DFT results

orthorhombic LiCa2Mg3Au6 (#65) / MACE-MPA-0 (machine-learned potential) (remark: doubtful: the cell and its end members may not have kept one structure) / energy of mixing from CaMgAu2 and LiMgAu2 in the P4/mmm structure: 17.01 meV/atom